Relaxed structures from a DFT study of Ca at the Σ5 (310)[001] symmetric tilt grain boundary in fcc Cu

They can include metastable forms and reference structures, such as a clean host or a free molecule. Learned potentials proposed many of the starting structures, and made any amorphous part.

A periodic cell (CaCu159), relaxed in r2SCAN with the first 24 atoms held:
160
Lattice="7.1513 5.6536 0 -7.1513 5.6536 0 0 0 23.2678" pbc="T T T"
Cu 0.894 0.896 0
Cu -4.469 4.713 0
Cu -0.894 4.713 0
Cu 2.682 4.714 0
Cu -2.682 6.549 0
Cu 0.894 6.549 0
Cu 4.47 6.549 0
Cu -0.894 10.367 0
Cu -2.681 3.13 1.147
Cu 0.894 3.131 1.147
Cu -2.682 8.784 1.147
Cu 0.894 8.784 1.147
Cu -0.894 1.404 1.563
Cu -4.469 7.059 1.563
Cu -0.894 7.058 1.563
Cu 2.682 7.058 1.563
Cu -0.894 1.404 21.704
Cu -4.469 7.059 21.704
Cu -0.894 7.058 21.704
Cu 2.682 7.058 21.704
Cu -2.681 3.13 22.12
Cu 0.894 3.131 22.12
Cu -2.682 8.784 22.12
Cu 0.894 8.784 22.12
Cu -6.255 5.356 2.09
Cu -2.682 5.356 2.091
Cu 0.892 5.356 2.09
Cu 4.47 5.356 2.087
Cu -4.468 3.697 2.694
Cu -0.894 3.697 2.694
Cu 2.679 3.696 2.693
Cu -0.89 9.35 2.692
Cu 0.893 1.953 3.279
Cu -2.682 7.605 3.281
Cu 0.895 7.607 3.279
Cu 4.47 7.606 3.277
Cu -4.467 5.93 3.816
Cu -0.895 5.93 3.816
Cu 2.68 5.93 3.811
Cu 6.26 5.93 3.811
Cu -2.681 4.238 4.374
Cu 0.889 4.239 4.373
Cu 4.47 4.237 4.355
Cu 0.901 9.893 4.373
Cu 2.68 2.537 4.949
Cu -0.889 8.192 4.948
Cu -0.898 2.54 4.951
Cu 2.69 8.194 4.95
Cu 0.894 0.839 5.514
Cu -2.68 6.488 5.523
Cu 0.897 6.492 5.513
Cu 4.471 6.487 5.51
Cu -4.457 4.806 6.077
Cu -0.901 4.805 6.077
Cu 2.691 4.798 6.054
Cu -0.898 10.452 6.054
Cu -2.68 3.108 6.642
Cu 0.886 3.103 6.625
Cu -2.68 8.759 6.608
Cu 0.906 8.758 6.625
Cu -0.911 1.395 7.203
Cu 2.704 7.048 7.202
Cu -4.465 7.062 7.209
Cu -0.891 7.062 7.207
Cu -6.265 5.362 7.741
Cu 0.906 5.362 7.74
Cu 4.472 5.342 7.779
Cu -2.678 5.382 7.817
Cu -4.452 3.681 8.321
Cu -0.905 3.681 8.321
Cu 2.683 3.692 8.294
Cu -0.888 9.345 8.293
Cu 0.861 1.938 8.85
Cu 0.933 7.594 8.849
Cu 4.473 7.574 8.905
Cu -2.678 7.662 8.877
Cu 2.701 5.915 9.495
Cu 6.243 5.913 9.497
Cu -4.494 5.958 9.485
Cu -0.859 5.961 9.486
Cu 0.866 4.291 9.979
Cu 0.93 9.947 9.98
Cu -2.678 4.176 10.055
Cu 4.473 4.208 10.11
Cu 2.517 2.601 10.443
Cu -0.72 8.256 10.444
Cu -0.868 2.459 10.474
Cu 2.663 8.114 10.475
Cu 0.973 0.915 11.634
Cu -4.532 4.625 11.632
Cu -0.821 4.624 11.632
Cu 2.628 4.78 11.631
Cu 0.822 6.57 11.64
Cu 4.472 6.563 11.633
Ca -2.676 6.711 11.633
Cu -0.832 10.435 11.633
Cu -0.865 2.46 12.792
Cu 2.519 2.604 12.824
Cu 2.665 8.114 12.792
Cu -0.724 8.258 12.826
Cu -2.676 4.174 13.206
Cu 4.474 4.209 13.156
Cu 0.866 4.292 13.285
Cu 0.932 9.945 13.284
Cu 2.701 5.913 13.77
Cu 6.247 5.913 13.771
Cu -4.495 5.958 13.779
Cu -0.862 5.957 13.78
Cu 0.864 1.94 14.417
Cu 0.934 7.593 14.415
Cu 4.475 7.573 14.359
Cu -2.678 7.664 14.39
Cu -4.451 3.68 14.945
Cu -0.905 3.681 14.945
Cu 2.683 3.692 14.975
Cu -0.888 9.346 14.975
Cu -2.678 5.381 15.448
Cu 4.473 5.343 15.486
Cu -6.262 5.361 15.525
Cu 0.907 5.362 15.525
Cu -0.91 1.395 16.063
Cu 2.706 7.048 16.063
Cu -4.465 7.061 16.058
Cu -0.891 7.061 16.057
Cu -2.679 3.108 16.624
Cu 0.888 3.104 16.642
Cu 0.908 8.757 16.64
Cu -2.678 8.76 16.659
Cu -4.457 4.805 17.19
Cu -0.902 4.805 17.19
Cu 2.691 4.8 17.213
Cu -0.898 10.453 17.213
Cu -2.679 6.487 17.741
Cu 0.895 0.839 17.752
Cu 0.898 6.492 17.752
Cu 4.473 6.487 17.755
Cu -0.898 2.54 18.317
Cu 2.68 2.537 18.317
Cu -0.889 8.191 18.317
Cu 2.689 8.193 18.316
Cu -2.68 4.238 18.893
Cu 0.89 4.239 18.894
Cu 4.471 4.239 18.912
Cu 0.901 9.893 18.894
Cu -4.467 5.928 19.451
Cu -0.894 5.93 19.451
Cu 2.681 5.93 19.457
Cu 6.261 5.93 19.456
Cu 0.894 1.953 19.988
Cu -2.68 7.605 19.985
Cu 0.896 7.608 19.987
Cu 4.471 7.606 19.989
Cu -4.468 3.696 20.573
Cu -0.895 3.697 20.574
Cu 2.679 3.696 20.574
Cu -0.891 9.349 20.574
Cu -6.254 5.357 21.177
Cu -2.681 5.357 21.175
Cu 0.893 5.357 21.176
Cu 4.47 5.357 21.179

A periodic cell (CaCu160), relaxed in r2SCAN with the first 24 atoms held:
161
Lattice="7.1513 5.6536 0 -7.1513 5.6536 0 0 0 23.2678" pbc="T T T"
Cu 0.894 0.896 0
Cu -4.469 4.713 0
Cu -0.894 4.713 0
Cu 2.682 4.714 0
Cu -2.682 6.549 0
Cu 0.894 6.549 0
Cu 4.47 6.549 0
Cu -0.894 10.367 0
Cu -2.681 3.13 1.147
Cu 0.894 3.131 1.147
Cu -2.682 8.784 1.147
Cu 0.894 8.784 1.147
Cu -0.894 1.404 1.563
Cu -4.469 7.059 1.563
Cu -0.894 7.058 1.563
Cu 2.682 7.058 1.563
Cu -0.894 1.404 21.704
Cu -4.469 7.059 21.704
Cu -0.894 7.058 21.704
Cu 2.682 7.058 21.704
Cu -2.681 3.13 22.12
Cu 0.894 3.131 22.12
Cu -2.682 8.784 22.12
Cu 0.894 8.784 22.12
Cu -6.256 5.354 2.086
Cu -2.681 5.354 2.082
Cu 0.893 5.354 2.082
Cu 4.469 5.354 2.08
Cu -4.468 3.693 2.688
Cu -0.894 3.696 2.682
Cu 2.68 3.695 2.683
Cu -0.89 9.345 2.689
Cu 0.893 1.949 3.262
Cu -2.679 7.599 3.273
Cu 0.894 7.6 3.272
Cu 4.467 7.601 3.27
Cu -4.461 5.922 3.8
Cu -0.892 5.923 3.804
Cu 2.678 5.922 3.801
Cu 6.255 5.923 3.797
Cu 4.466 4.228 4.342
Cu -2.677 4.231 4.356
Cu 0.89 4.23 4.356
Cu 0.901 9.879 4.364
Cu -0.894 2.533 4.927
Cu 2.679 2.528 4.927
Cu -0.884 8.177 4.943
Cu 2.685 8.181 4.939
Cu 0.897 0.829 5.471
Cu -2.671 6.478 5.506
Cu 0.897 6.478 5.503
Cu 4.462 6.475 5.497
Cu -4.453 4.791 6.045
Cu 2.678 4.783 6.041
Cu -0.901 10.434 6.02
Cu -0.888 4.797 6.06
Cu -2.672 3.097 6.599
Cu 0.887 3.087 6.607
Cu -2.689 8.738 6.582
Cu 0.91 8.733 6.628
Cu -0.888 1.365 7.149
Cu -4.479 7.045 7.172
Cu 2.684 7.033 7.196
Cu -0.87 7.052 7.214
Cu 4.455 5.31 7.738
Cu -6.259 5.355 7.677
Cu 0.907 5.355 7.749
Cu -2.668 5.37 7.765
Cu -0.898 9.335 8.238
Cu -4.437 3.663 8.284
Cu -0.887 3.651 8.288
Cu 2.659 3.661 8.28
Cu 0.848 1.893 8.849
Cu 4.519 7.541 8.782
Cu -2.709 7.636 8.833
Cu 0.965 7.596 8.943
Cu -4.473 5.946 9.449
Cu -0.866 5.923 9.466
Cu 2.702 5.875 9.482
Cu 6.214 5.871 9.463
Cu 0.927 10.002 9.863
Cu -2.661 4.196 9.963
Cu 0.84 4.224 9.99
Cu 4.446 4.197 10.073
Cu 2.52 2.561 10.435
Cu 2.933 8.061 10.436
Cu -0.886 8.24 10.354
Cu -0.924 2.39 10.457
Cu 0.967 0.909 11.64
Cu -0.926 4.493 11.627
Cu -4.504 4.609 11.636
Cu 2.645 4.721 11.629
Cu 0.704 6.235 11.585
Cu 4.537 6.428 11.611
Ca -2.682 6.666 11.632
Cu -0.801 10.375 11.633
Cu 1.002 8.508 11.658
Cu -0.94 2.398 12.804
Cu 2.525 2.571 12.831
Cu 2.971 8.059 12.816
Cu -0.903 8.254 12.921
Cu 4.442 4.212 13.193
Cu -2.652 4.21 13.301
Cu 0.839 4.239 13.261
Cu 0.92 10.034 13.41
Cu -0.857 5.935 13.787
Cu 2.703 5.882 13.78
Cu 6.202 5.884 13.803
Cu -4.468 5.958 13.818
Cu 0.973 7.613 14.307
Cu 0.845 1.902 14.407
Cu -2.711 7.647 14.437
Cu 4.522 7.555 14.498
Cu -4.436 3.673 14.971
Cu -0.882 3.663 14.974
Cu 2.655 3.67 14.985
Cu -0.9 9.349 15.032
Cu 4.452 5.32 15.529
Cu -2.664 5.379 15.499
Cu 0.909 5.367 15.508
Cu -6.258 5.368 15.594
Cu -0.865 7.06 16.043
Cu -0.884 1.376 16.119
Cu 2.681 7.043 16.068
Cu -4.48 7.055 16.093
Cu 0.914 8.742 16.632
Cu -2.67 3.109 16.668
Cu 0.888 3.095 16.657
Cu -2.69 8.747 16.684
Cu -4.453 4.797 17.217
Cu -0.886 4.805 17.205
Cu 2.676 4.791 17.225
Cu -0.901 10.442 17.248
Cu 0.9 0.836 17.799
Cu -2.669 6.485 17.755
Cu 0.897 6.485 17.76
Cu 4.463 6.483 17.768
Cu -0.894 2.539 18.341
Cu 2.679 2.534 18.34
Cu -0.884 8.181 18.319
Cu 2.684 8.186 18.326
Cu -2.676 4.238 18.91
Cu 0.891 4.235 18.911
Cu 4.466 4.234 18.923
Cu 0.903 9.884 18.902
Cu -4.46 5.925 19.466
Cu -0.892 5.927 19.462
Cu 2.679 5.927 19.465
Cu 6.255 5.928 19.47
Cu 0.895 1.953 20.005
Cu -2.677 7.603 19.992
Cu 0.895 7.604 19.993
Cu 4.468 7.605 19.996
Cu -4.468 3.694 20.58
Cu -0.895 3.699 20.587
Cu 2.68 3.697 20.586
Cu -0.891 9.347 20.577
Cu -6.254 5.355 21.18
Cu -2.679 5.356 21.185
Cu 0.894 5.357 21.184
Cu 4.47 5.356 21.185

A periodic cell (CaCu160), relaxed in r2SCAN with the first 24 atoms held:
161
Lattice="7.1513 5.6536 0 -7.1513 5.6536 0 0 0 23.2678" pbc="T T T"
Cu 0.894 0.896 0
Cu -4.469 4.713 0
Cu -0.894 4.713 0
Cu 2.682 4.714 0
Cu -2.682 6.549 0
Cu 0.894 6.549 0
Cu 4.47 6.549 0
Cu -0.894 10.367 0
Cu -2.681 3.13 1.147
Cu 0.894 3.131 1.147
Cu -2.682 8.784 1.147
Cu 0.894 8.784 1.147
Cu -0.894 1.404 1.563
Cu -4.469 7.059 1.563
Cu -0.894 7.058 1.563
Cu 2.682 7.058 1.563
Cu -0.894 1.404 21.704
Cu -4.469 7.059 21.704
Cu -0.894 7.058 21.704
Cu 2.682 7.058 21.704
Cu -2.681 3.13 22.12
Cu 0.894 3.131 22.12
Cu -2.682 8.784 22.12
Cu 0.894 8.784 22.12
Cu -6.26 5.333 2.077
Cu -2.683 5.333 2.08
Cu 0.89 5.329 2.07
Cu 4.472 5.331 2.072
Cu 2.682 3.648 2.682
Cu -4.469 3.655 2.683
Cu -0.901 3.654 2.681
Cu -0.891 9.308 2.679
Cu 0.898 7.54 3.241
Cu 0.885 1.892 3.26
Cu -2.681 7.549 3.257
Cu 4.466 7.546 3.251
Cu -0.891 5.85 3.794
Cu 2.682 5.848 3.773
Cu -4.477 5.853 3.791
Cu 6.254 5.852 3.797
Cu 0.887 4.144 4.331
Cu 4.476 4.145 4.335
Cu 0.897 9.791 4.346
Cu -2.691 4.141 4.356
Cu -0.916 2.436 4.912
Cu 2.671 2.428 4.915
Cu -0.857 8.08 4.897
Cu 2.67 8.074 4.905
Cu -2.685 6.367 5.448
Cu 0.881 0.715 5.47
Cu 0.922 6.364 5.459
Cu 4.442 6.367 5.456
Cu -4.495 4.633 6.032
Cu -0.889 4.65 6.031
Cu 2.669 4.655 6.008
Cu -0.877 10.278 6.033
Cu -2.655 8.582 6.524
Cu -2.75 2.943 6.608
Cu 0.873 2.963 6.569
Cu 0.944 8.578 6.651
Cu -0.957 1.233 7.1
Cu -4.484 6.856 7.147
Cu -0.842 6.901 7.089
Cu 2.688 6.926 7.195
Cu 4.457 5.098 7.61
Cu -2.718 5.169 7.598
Cu -6.262 5.139 7.655
Cu 0.926 5.159 7.697
Cu -0.985 3.45 8.289
Cu 2.699 3.411 8.252
Cu -0.816 9.018 8.37
Cu -4.494 3.586 8.613
Cu 0.824 1.753 8.668
Cu -2.669 7.465 8.684
Cu 4.493 7.428 8.863
Cu 0.928 7.329 8.958
Cu 6.123 5.529 9.197
Cu -0.942 5.69 9.178
Cu 2.849 5.602 9.264
Cu -3.225 5.449 9.893
Cu -5.862 5.494 9.994
Cu 4.361 3.828 10.282
Cu -4.441 7.493 10.354
Cu -0.787 1.727 10.53
Ca 0.873 3.944 10.452
Cu -1.081 7.637 10.504
Cu 2.756 7.54 10.554
Cu -2.521 3.391 10.869
Cu 0.881 8.999 10.922
Cu 6.306 5.012 11.543
Cu -1.166 5.296 11.606
Cu 2.873 5.26 11.668
Cu -4.446 4.914 11.783
Cu 0.851 6.746 12.014
Cu 0.991 1.127 12.113
Cu 4.604 6.826 12.114
Cu -2.847 6.888 12.111
Cu 2.671 2.929 12.634
Cu -0.832 2.873 12.698
Cu -0.904 8.434 12.727
Cu 2.697 8.373 12.771
Cu 4.539 4.467 13.227
Cu -2.665 4.43 13.319
Cu 0.886 4.563 13.263
Cu 0.877 10.073 13.28
Cu -0.926 6.179 13.838
Cu 6.314 6.164 13.791
Cu -4.471 6.177 13.862
Cu 2.714 6.157 13.862
Cu -2.64 2.164 14.409
Cu 0.921 2.219 14.361
Cu 0.891 7.798 14.39
Cu -2.695 7.851 14.394
Cu 2.696 3.876 14.939
Cu -4.469 3.853 14.965
Cu -0.869 3.871 14.973
Cu -0.884 9.506 14.967
Cu -6.25 5.546 15.508
Cu -2.683 5.545 15.528
Cu 0.899 5.549 15.535
Cu 4.505 5.535 15.5
Cu -0.865 1.571 16.07
Cu -4.47 7.237 16.091
Cu -0.894 7.223 16.09
Cu 2.695 7.223 16.087
Cu -2.67 3.252 16.648
Cu 0.909 3.256 16.647
Cu 0.9 8.9 16.646
Cu -2.68 8.908 16.651
Cu -4.47 4.932 17.207
Cu -0.89 4.936 17.213
Cu 2.694 4.937 17.198
Cu -0.882 10.586 17.207
Cu 0.9 0.956 17.762
Cu -2.684 6.611 17.766
Cu 0.899 6.612 17.771
Cu 4.485 6.608 17.752
Cu -0.886 2.644 18.329
Cu 2.685 2.65 18.342
Cu -0.893 8.3 18.336
Cu 2.688 8.298 18.332
Cu -2.68 4.326 18.903
Cu 0.9 4.33 18.902
Cu 4.474 4.329 18.904
Cu 0.898 9.978 18.904
Cu -4.469 6 19.459
Cu -0.893 6.001 19.459
Cu 2.688 6 19.454
Cu 6.262 6 19.457
Cu 0.896 2.013 19.993
Cu -2.679 7.665 19.994
Cu 0.898 7.665 19.994
Cu 4.474 7.664 19.99
Cu -4.468 3.744 20.591
Cu -0.893 3.745 20.589
Cu 2.683 3.748 20.594
Cu -0.893 9.4 20.593
Cu -6.255 5.382 21.179
Cu -2.681 5.382 21.178
Cu 0.896 5.382 21.178
Cu 4.472 5.382 21.18

A periodic cell (CaCu159), relaxed in r2SCAN with the first 24 atoms held:
160
Lattice="7.1513 5.6536 0 -7.1513 5.6536 0 0 0 23.2678" pbc="T T T"
Cu 0.894 0.896 0
Cu -4.469 4.713 0
Cu -0.894 4.713 0
Cu 2.682 4.714 0
Cu -2.682 6.549 0
Cu 0.894 6.549 0
Cu 4.47 6.549 0
Cu -0.894 10.367 0
Cu -2.681 3.13 1.147
Cu 0.894 3.131 1.147
Cu -2.682 8.784 1.147
Cu 0.894 8.784 1.147
Cu -0.894 1.404 1.563
Cu -4.469 7.059 1.563
Cu -0.894 7.058 1.563
Cu 2.682 7.058 1.563
Cu -0.894 1.404 21.704
Cu -4.469 7.059 21.704
Cu -0.894 7.058 21.704
Cu 2.682 7.058 21.704
Cu -2.681 3.13 22.12
Cu 0.894 3.131 22.12
Cu -2.682 8.784 22.12
Cu 0.894 8.784 22.12
Cu -6.257 5.325 2.079
Cu -2.681 5.324 2.078
Cu 0.894 5.325 2.079
Cu 4.469 5.322 2.081
Cu -4.47 3.64 2.688
Cu -0.892 3.64 2.689
Cu 2.683 3.636 2.693
Cu -0.894 9.291 2.692
Cu 4.47 7.526 3.248
Cu 0.898 1.875 3.263
Cu -2.681 7.526 3.262
Cu 0.891 7.528 3.263
Cu -4.465 5.831 3.798
Cu -0.895 5.83 3.8
Cu 2.679 5.826 3.798
Cu 6.262 5.827 3.797
Cu -2.68 4.113 4.349
Cu 0.894 4.117 4.354
Cu 4.472 4.111 4.359
Cu 0.897 9.77 4.352
Cu -0.902 2.394 4.908
Cu 2.692 2.399 4.928
Cu 2.694 8.047 4.908
Cu -0.9 8.052 4.928
Cu -6.251 6.323 5.48
Cu -2.681 6.326 5.484
Cu 0.89 6.323 5.48
Cu 4.471 6.322 5.459
Cu -4.453 4.597 6.044
Cu -0.907 4.597 6.045
Cu 2.686 4.609 6.049
Cu -0.893 10.262 6.047
Cu -2.68 2.87 6.612
Cu 0.88 2.892 6.57
Cu 0.912 8.546 6.569
Cu -2.68 8.559 6.641
Cu -0.9 1.195 7.128
Cu -4.452 6.836 7.143
Cu -0.907 6.837 7.144
Cu 2.695 6.85 7.129
Cu -6.23 5.082 7.689
Cu -2.679 5.05 7.716
Cu 0.871 5.081 7.689
Cu 4.472 5.138 7.715
Cu -0.905 3.36 8.347
Cu 2.656 3.4 8.305
Cu 2.696 9.016 8.347
Cu -0.861 9.056 8.304
Cu 0.918 1.716 8.778
Cu 0.876 7.369 8.777
Cu -2.679 7.265 8.858
Cu 4.471 7.314 8.937
Cu -0.889 5.548 9.28
Cu -4.467 5.55 9.281
Cu 2.567 5.68 9.271
Cu 6.378 5.683 9.272
Cu 0.977 3.906 10.224
Cu 0.816 9.561 10.228
Cu -2.68 3.894 10.31
Cu -0.811 2.121 10.488
Ca 4.475 3.97 10.455
Cu -4.566 7.584 10.472
Cu -0.788 7.581 10.471
Cu 2.604 7.773 10.486
Cu -4.524 5.136 11.575
Cu -0.827 5.134 11.573
Cu 2.48 5.361 11.634
Cu 6.467 5.361 11.635
Cu -2.676 6.857 11.935
Cu 4.474 6.919 11.934
Cu 0.954 1.35 12.105
Cu 0.844 7.005 12.106
Cu 2.699 3.003 12.643
Cu -0.903 8.656 12.642
Cu -0.905 2.921 12.698
Cu 2.704 8.575 12.695
Cu -2.675 4.568 13.148
Cu 0.871 4.566 13.24
Cu 4.475 4.683 13.227
Cu 0.927 10.221 13.238
Cu -4.439 6.288 13.745
Cu -0.914 6.289 13.746
Cu 2.673 6.305 13.815
Cu 6.275 6.304 13.815
Cu -2.677 2.277 14.342
Cu -2.676 7.966 14.283
Cu 0.913 2.299 14.375
Cu 0.887 7.954 14.374
Cu -4.446 3.969 14.922
Cu -0.908 3.97 14.923
Cu 2.695 3.982 14.916
Cu -0.897 9.635 14.915
Cu -2.677 5.644 15.444
Cu -6.235 5.641 15.474
Cu 0.883 5.642 15.475
Cu 4.474 5.653 15.505
Cu -4.449 7.318 16.029
Cu -0.906 7.317 16.029
Cu -0.888 1.665 16.063
Cu 2.684 7.319 16.063
Cu -2.678 3.331 16.621
Cu 0.901 3.338 16.62
Cu -2.678 8.985 16.602
Cu 0.894 8.991 16.619
Cu -4.46 5.008 17.174
Cu -0.898 5.008 17.174
Cu 2.681 5.01 17.177
Cu 6.263 5.011 17.176
Cu 0.906 1.022 17.732
Cu -2.679 6.672 17.727
Cu 0.887 6.676 17.732
Cu 4.472 6.679 17.752
Cu -0.889 2.704 18.317
Cu 2.687 2.701 18.305
Cu -0.896 8.356 18.306
Cu 2.679 8.359 18.317
Cu -2.68 4.373 18.886
Cu 0.895 4.375 18.884
Cu 4.471 4.374 18.878
Cu 0.895 10.029 18.883
Cu -4.467 6.039 19.44
Cu -0.895 6.039 19.44
Cu 2.679 6.04 19.441
Cu 6.261 6.039 19.44
Cu 0.898 2.042 19.979
Cu -2.68 7.695 19.976
Cu 0.892 7.696 19.979
Cu 4.471 7.697 19.983
Cu -4.471 3.768 20.586
Cu -0.893 3.768 20.586
Cu 2.682 3.766 20.58
Cu -0.894 9.419 20.581
Cu -6.257 5.394 21.17
Cu -2.681 5.395 21.17
Cu 0.895 5.394 21.169
Cu 4.471 5.393 21.166

A periodic cell (CaCu159), relaxed in r2SCAN with the first 24 atoms held:
160
Lattice="7.1513 5.6536 0 -7.1513 5.6536 0 0 0 23.2678" pbc="T T T"
Cu 0.894 0.896 0
Cu -4.469 4.713 0
Cu -0.894 4.713 0
Cu 2.682 4.714 0
Cu -2.682 6.549 0
Cu 0.894 6.549 0
Cu 4.47 6.549 0
Cu -0.894 10.367 0
Cu -2.681 3.13 1.147
Cu 0.894 3.131 1.147
Cu -2.682 8.784 1.147
Cu 0.894 8.784 1.147
Cu -0.894 1.404 1.563
Cu -4.469 7.059 1.563
Cu -0.894 7.058 1.563
Cu 2.682 7.058 1.563
Cu -0.894 1.404 21.704
Cu -4.469 7.059 21.704
Cu -0.894 7.058 21.704
Cu 2.682 7.058 21.704
Cu -2.681 3.13 22.12
Cu 0.894 3.131 22.12
Cu -2.682 8.784 22.12
Cu 0.894 8.784 22.12
Cu -6.251 5.387 2.095
Cu -2.675 5.385 2.094
Cu 0.894 5.386 2.098
Cu 4.471 5.386 2.102
Cu -0.889 3.746 2.69
Cu 2.687 3.749 2.704
Cu -4.465 3.753 2.685
Cu -0.891 9.408 2.696
Cu 0.912 2.025 3.296
Cu -2.672 7.684 3.299
Cu 0.888 7.684 3.291
Cu 4.474 7.684 3.283
Cu -4.446 6.022 3.827
Cu -0.898 6.016 3.833
Cu 2.676 6.027 3.822
Cu 6.273 6.024 3.821
Cu -2.669 4.344 4.381
Cu 0.889 4.35 4.381
Cu 4.48 4.355 4.399
Cu 0.912 10.015 4.379
Cu -0.873 2.663 4.965
Cu 2.708 2.668 4.99
Cu -0.889 8.335 4.983
Cu 2.678 8.337 4.959
Cu 0.943 0.99 5.547
Cu 0.859 6.651 5.534
Cu 4.478 6.663 5.506
Cu -2.652 6.654 5.566
Cu -4.417 4.998 6.099
Cu -0.911 4.961 6.121
Cu 2.661 4.973 6.052
Cu 6.297 4.989 6.071
Cu -2.655 3.286 6.639
Cu 0.898 3.312 6.636
Cu 0.903 9.003 6.65
Cu -2.651 8.947 6.71
Cu -0.827 1.582 7.24
Cu 2.631 7.247 7.186
Cu -4.36 7.293 7.317
Cu -0.922 7.324 7.316
Cu 4.467 5.556 7.648
Cu 0.808 5.588 7.771
Cu -6.139 5.663 7.835
Cu -2.618 5.648 7.865
Cu -4.387 3.953 8.315
Cu 2.718 4.019 8.336
Cu -0.855 9.753 8.383
Cu -0.977 3.854 8.507
Cu 4.467 7.68 8.725
Cu 1.013 2.325 8.808
Cu 0.862 7.929 8.834
Cu 2.477 6.215 9.531
Cu -0.67 6.188 9.746
Cu -0.508 0.758 9.806
Cu 0.945 4.481 9.951
Cu 4.569 5.26 9.986
Ca -2.629 8.121 9.988
Cu 0.944 10.119 9.967
Cu -2.771 4.756 10.084
Cu -4.806 6.368 10.07
Cu 2.889 8.354 10.374
Cu -1.866 2.545 10.826
Cu 0.805 2.557 11.178
Cu 0.611 8.195 11.193
Cu 2.768 4.485 11.519
Cu -0.846 4.526 11.629
Cu -0.948 10.14 11.578
Cu -4.53 4.552 11.772
Cu -2.694 6.147 12.136
Cu 0.949 6.085 12.055
Cu -6.33 6.106 12.162
Cu 4.466 6.28 12.157
Cu 2.728 2.183 12.622
Cu 2.651 7.894 12.735
Cu -1.049 7.854 12.763
Cu -0.858 2.23 12.908
Cu -2.665 3.903 13.239
Cu 4.437 3.951 13.23
Cu 0.955 3.934 13.269
Cu 0.81 9.569 13.305
Cu -0.891 5.647 13.833
Cu 2.685 5.664 13.818
Cu 6.216 5.642 13.864
Cu -4.485 5.673 13.892
Cu 0.936 1.711 14.432
Cu 0.868 7.344 14.364
Cu -2.73 7.36 14.418
Cu 4.438 7.378 14.438
Cu 2.692 3.426 14.957
Cu -0.883 3.458 15.008
Cu -0.94 9.073 14.979
Cu 2.664 9.089 14.953
Cu -6.28 5.138 15.531
Cu -2.686 5.133 15.52
Cu 0.904 5.142 15.519
Cu 4.446 5.142 15.531
Cu -0.9 1.213 16.087
Cu -0.903 6.848 16.078
Cu -4.473 6.856 16.125
Cu 2.658 6.863 16.086
Cu 0.876 8.567 16.635
Cu -2.696 2.925 16.66
Cu 0.902 2.924 16.663
Cu -2.695 8.571 16.666
Cu -4.483 4.629 17.209
Cu -0.896 4.64 17.224
Cu 2.674 4.637 17.217
Cu -0.909 10.292 17.213
Cu -6.27 6.344 17.773
Cu -2.682 6.339 17.773
Cu 0.883 6.346 17.769
Cu 4.459 6.35 17.767
Cu -0.899 2.414 18.329
Cu 2.677 2.414 18.346
Cu -0.901 8.064 18.328
Cu 2.668 8.065 18.328
Cu -2.689 4.129 18.905
Cu 0.89 4.133 18.909
Cu 4.465 4.134 18.907
Cu 0.884 9.782 18.897
Cu -4.475 5.84 19.462
Cu -0.898 5.843 19.469
Cu 2.677 5.844 19.464
Cu 6.249 5.844 19.463
Cu 0.889 1.883 19.998
Cu -2.684 7.536 19.998
Cu 0.889 7.537 19.997
Cu 4.464 7.538 19.994
Cu -4.474 3.643 20.569
Cu -0.898 3.643 20.57
Cu 2.68 3.647 20.576
Cu -0.897 9.297 20.571
Cu -6.261 5.328 21.18
Cu -2.686 5.328 21.183
Cu 0.891 5.329 21.184
Cu 4.468 5.33 21.184
